tetragonal Pd₄Se(100) deposited on orthorhombic InGaN₂(010) [wurtzite (10-10)], coincidence cell 2; r²SCAN+rVV10 (remark: this method failed a lab check: work of separation); work of separation 2.70 J m⁻²
R-3m KNdTe2(10-14) on P42/mnm SnO2(100), fit 2; r²SCAN+rVV10; work of separation 1.02 J m⁻²; shortest interatomic distance across the interface 2.30 angstrom; potential step due to the interface dipole -1.46 eV
trigonal magnesium antimonide (011̄1) deposited on tetragonal tin dioxide (101), coincidence cell 4; r²SCAN+rVV10; work of separation 2.25 J m⁻²; shortest interatomic distance across the interface 1.93 angstrom; potential step due to the interface dipole 0.140 eV
cubic dysprosium dihydride (111) deposited on hexagonal lead iodide (0001) [4H polytype]; r²SCAN+rVV10 (remark: this method failed a lab check: work of separation); work of separation 0.262 J m⁻²
hexagonal beryllium oxide (101̄0) deposited on trigonal SrGeTeO₆(112̄0); r²SCAN+rVV10; work of separation 1.06 J m⁻²; shortest interatomic distance across the interface 1.62 angstrom; potential step due to the interface dipole 0.772 eV
hexagonal magnesium(101̄1) deposited on cubic holmium nitride (100); r²SCAN+rVV10 (remark: this method failed a lab check: work of separation); work of separation 1.19 J m⁻²
R-3m RbSmSe2(10-14) on Fm-3m MgO(100); r²SCAN+rVV10; work of separation 0.504 J m⁻²; shortest interatomic distance across the interface 2.42 angstrom; potential step due to the interface dipole 0.397 eV
cubic ScRh₃(100) deposited on cubic gold(111), coincidence cell 3; r²SCAN+rVV10; work of separation 3.40 J m⁻²; shortest interatomic distance across the interface 2.64 angstrom; ΔΦ (ScRh₃ relative to Au) -0.804 eV
Pm-3m MgPd(110) on Cmcm ZrSi2(001); r²SCAN+rVV10; work of separation 2.44 J m⁻²; shortest interatomic distance across the interface 2.32 angstrom; ΔΦ (MgPd relative to ZrSi₂) -0.210 eV
tin selenide (010) [Cmcm] deposited on tetragonal barium titanate (110), coincidence cell 2; r²SCAN+rVV10; work of separation 0.585 J m⁻²; shortest interatomic distance across the interface 2.18 angstrom; potential step due to the interface dipole 0.612 eV
tetragonal CsAgO(110) deposited on cubic zinc selenide (110); r²SCAN+rVV10; work of separation 0.285 J m⁻²; shortest interatomic distance across the interface 2.71 angstrom; potential step due to the interface dipole -1.37 eV
Fm-3m CaO(100) on F-43m AlP(100); r²SCAN+rVV10; work of separation 1.40 J m⁻²; shortest interatomic distance across the interface 1.80 angstrom; potential step due to the interface dipole -3.16 eV
cubic lanthanum monosulfide (100) deposited on tetragonal Ba₃TiS₅(001); r²SCAN+rVV10 (remark: this method failed a lab check: work of separation); work of separation 0.606 J m⁻²
tetragonal SrNb₄O₆(001) deposited on cubic gold(100); r²SCAN+rVV10; work of separation 1.68 J m⁻²; shortest interatomic distance across the interface 3.35 angstrom; ΔΦ (SrNb₄O₆ relative to Au) -3.38 eV
cubic cuprous oxide (111) deposited on tetragonal barium calcium tungstate (101); r²SCAN+rVV10; work of separation 1.36 J m⁻²; shortest interatomic distance across the interface 1.85 angstrom; potential step due to the interface dipole 2.65 eV
cubic calcium fluoride (111) deposited on trigonal lanthanum oxide (0001); r²SCAN+rVV10; work of separation 1.46 J m⁻²; shortest interatomic distance across the interface 2.43 angstrom; potential step due to the interface dipole 0.601 eV
orthorhombic germanium monosulfide (001) deposited on hafnium oxide (010) [Pbca]; r²SCAN+rVV10; work of separation 0.509 J m⁻²; shortest interatomic distance across the interface 2.16 angstrom; potential step due to the interface dipole -0.269 eV
cubic gold(100) deposited on orthorhombic silicon triboride (010); r²SCAN+rVV10 (remark: this method failed a lab check: work of separation); work of separation 2.97 J m⁻²
cubic Ca₃BiN(110) deposited on cubic indium arsenide (110); r²SCAN+rVV10; work of separation 0.751 J m⁻²; shortest interatomic distance across the interface 2.19 angstrom; potential step due to the interface dipole -2.67 eV
orthorhombic LaOS(201) deposited on cubic silver bromide (100); r²SCAN+rVV10; work of separation 0.716 J m⁻²; shortest interatomic distance across the interface 2.26 angstrom; potential step due to the interface dipole -0.153 eV
cubic YNiSb(110) deposited on orthorhombic CsS(101); r²SCAN+rVV10; work of separation 1.64 J m⁻²; shortest interatomic distance across the interface 2.30 angstrom; potential step due to the interface dipole 2.80 eV
Pnma SrNbO3(010) on Pbam PbZrO3(001); r²SCAN+rVV10 (remark: this method failed a lab check: work of separation); work of separation 2.68 J m⁻²
hexagonal gallium(II) sulfide (0001) deposited on rhombohedral KYS₂(0001); r²SCAN+rVV10; work of separation 0.194 J m⁻²; shortest interatomic distance across the interface 3.14 angstrom; potential step due to the interface dipole 1.79 eV
R3m MoS2(0001) on Fd-3m Ge(100), fit 2; r²SCAN+rVV10; work of separation 0.440 J m⁻²; shortest interatomic distance across the interface 2.62 angstrom; potential step due to the interface dipole 0.347 eV
P-62m SrAs(10-10) on I41/a SrZnF4(101); r²SCAN+rVV10; work of separation 1.76 J m⁻²; shortest interatomic distance across the interface 2.31 angstrom; potential step due to the interface dipole -0.986 eV
two-layer NbCoTe₂ slab; r²SCAN+rVV10 (remark: this method failed a lab check: work of separation); work of separation 0.370 J m⁻²
cubic lanthanum monosulfide (100) deposited on tetragonal copper tungsten sulfide (001), coincidence cell 2; r²SCAN+rVV10 (remark: this method failed a lab check: work of separation); work of separation 0.839 J m⁻²
orthorhombic YCuS₂(001) deposited on cubic germanium(111), coincidence cell 2; r²SCAN+rVV10; work of separation 0.852 J m⁻²; shortest interatomic distance across the interface 2.34 angstrom; potential step due to the interface dipole -0.519 eV
rhombohedral RbLuS₂(0001) deposited on rhombohedral alumina(0001); r²SCAN+rVV10; work of separation 0.525 J m⁻²; shortest interatomic distance across the interface 2.51 angstrom; potential step due to the interface dipole -2.72 eV
cubic Nb₃Au(111) deposited on cubic silver(111); r²SCAN+rVV10; work of separation 2.76 J m⁻²; shortest interatomic distance across the interface 2.78 angstrom; ΔΦ (Nb₃Au relative to Ag) -0.552 eV
tetragonal titanium trialuminide (112) deposited on tetragonal calcium tungstate (001); r²SCAN+rVV10 (remark: this method failed a lab check: work of separation); work of separation 1.51 J m⁻²
tetragonal titanium aluminide (101) deposited on rhombohedral potassium bromate (112̄0); r²SCAN+rVV10 (remark: this method failed a lab check: work of separation); work of separation 6.15 J m⁻²